Computed values

We ran HSE06 ΔSCF on r2SCAN+rVV10 geometries on a C atom (in C2H3O2; bonded to 3 H and C) of reacted acetic acid (split into C2H3O2 (on Si) and H (on O)) on dried amorphous SiO2, with strained, exposed Si and 1.4 free OH per nm² (coverage 0.69 per nm²) (remark: its lab check passed, but had no case like this; one small patch, and a learned potential made the glass; the surface is metastable, as it has a lower form; other products may be lower) and found that its BE(C 1s) relative to E_vac of the surface prior to adsorption (single-line experimental calibration) is 291.63 eV.
We ran HSE06 ΔSCF on r2SCAN+rVV10 geometries on a C atom (bonded to 3 H and C; one of 10 alike) of gaseous bis(pentamethylcyclopentadienyl)strontium (Sr(C5Me5)2) (one molecule in free space) (remark: its lab check passed, but lacked some of these elements) and found that its C 1s CEBE (vs. vacuum, calibrated to one measured line) is 290.19 eV and its XPS chemical shift of C 1s vs. C bonded to 4 H in CH4(g) is -0.65 eV.
We ran PBEsol ΔSCF on r2SCAN+rVV10 geometries on a C atom (bonded to 3 H and N; one of 2 alike) of intact adsorbed SiMe3(NMe2) on Al(111) (clean surface) (adsorption density 0.91 nm⁻²) (remark: its lab check passed, but had no case like this; the hole is probably overscreened in this small cell) and found that its C 1s binding energy (referenced to the Fermi level, calibrated to one measured line) is 286.34 eV.
We ran PBEsol ΔSCF on r2SCAN+rVV10 geometries on a C atom (bonded to O and W; one of 3 alike) of intact adsorbed W(CO)6 on clean NiSi(010) (Pnma setting, b the shortest axis) (adsorption density 0.89 nm⁻²) (remark: its lab check passed, but had no case like this; the thin slab distorts; the surface is metastable, as it has a lower form; a bond of the surface opens) and found that its C 1s binding energy (referenced to the Fermi level, calibrated to one measured line) is 285.99 eV.
When a C atom (bonded to 2 H, C and Zn) of intact adsorbed ZnEt2 on monoclinic HfO2(-111) hydroxylated to 2.3 bridged and 2.3 terminal OH groups/nm² (adsorption density 0.76 nm⁻²) is calculated with HSE06 ΔSCF on r2SCAN+rVV10 geometries (remark: its lab check passed, but had no case like this), the BE(C 1s) relative to E_vac of the surface prior to adsorption (single-line experimental calibration) is 288.37 eV.
When a C atom (in CH3; bonded to 3 H, and to O of the surface) of reacted AlHMe2 (split into CH3Al (on Ir and O), H (on Ir) and CH3 (on O)) on Ir(111) slab with a p(2×2) array of O adatoms in threefold fcc positions (¼ monolayer) (adsorption density 0.98 nm⁻²) is calculated with r2SCAN ΔSCF on r2SCAN+rVV10 geometries (remark: its lab check passed, but had no case like this; other products may be lower), the C 1s binding energy (referenced to the Fermi level, calibrated to one measured line) is 285.55 eV.
We ran r2SCAN ΔSCF on r2SCAN+rVV10 geometries on a C atom (bonded to H and 2 C; one of 5 alike) of intact adsorbed aniline on bare AlN(10-10) (coverage 1.08 per nm²) (remark: its lab check passed, but had no case like this) and found that its BE(C 1s) relative to E_vac of the surface prior to adsorption (single-line experimental calibration) is 290.33 eV.
When a C atom (bonded to O and Ru; one of 2 alike) of gaseous dicarbonyl(cyclopentadienyl)(ethyl)ruthenium (RuCpEt(CO)2) (one molecule in free space) is calculated with PBEsol ΔSCF on r2SCAN+rVV10 geometries (remark: its lab check passed, but lacked some of these elements), the C 1s CEBE (vs. vacuum, calibrated to one measured line) is 292.67 eV and the XPS chemical shift of C 1s vs. C bonded to 4 H in CH4(g) is 1.83 eV.
When a C atom (in CO; bonded to O, and to Ru of the surface) of reacted Co(CO)3(NO) (split into C2CoNO3 (on Al and Ru) and CO (on Ru)) on bare RuAl(110) (coverage 1.00 per nm²) is calculated with PBEsol ΔSCF on r2SCAN+rVV10 geometries (remark: its lab check passed, but had no case like this; other products may be lower), the C 1s binding energy (referenced to the Fermi level, calibrated to one measured line) is 285.70 eV.
When a C atom (in C6H18N3Zr; bonded to 3 H and N; one of 6 alike) of the adsorbed product of the step O-H* + Zr(NMe2)4 → O-Zr(NMe2)3* + HNMe2 on hydroxylated α-Al2O3(0001), with 15.3 bridging OH per nm² (coverage 0.73 per nm²) is calculated with HSE06 ΔSCF on r2SCAN+rVV10 geometries (remark: its lab check passed, but had no case like this; the product may have lower forms), the BE(C 1s) relative to E_vac of the surface prior to adsorption (single-line experimental calibration) is 289.39 eV.
We ran RPBE ΔSCF on r2SCAN+rVV10 geometries on a C atom (in C2H5; bonded to 2 H and C, and to 3 Cu of the surface) of reacted ZnEt2 (split into C2H5Zn (on Cu) and C2H5 (on Cu)) on Cu(111) (clean surface) (adsorption density 0.67 nm⁻²) (remark: its lab check passed, but had no case like this; other products may be lower) and found that its C 1s binding energy (referenced to the Fermi level, calibrated to one measured line) is 283.76 eV.
We ran r2SCAN ΔSCF on r2SCAN+rVV10 geometries on a C atom (in C7H6O; bonded to 3 C) of reacted benzaldehyde (inserted into a surface Si-N bond) on non-crystalline Si3N4 functionalized with NH2 at 4.3 groups/nm² and NH at 4.3 groups/nm² (adsorption density 0.86 nm⁻²) (remark: its lab check passed, but had no case like this; one small patch, and a learned potential made the glass; the surface is metastable, as it has a lower form; other products may be lower) and found that its BE(C 1s) relative to E_vac of the surface prior to adsorption (single-line experimental calibration) is 289.55 eV.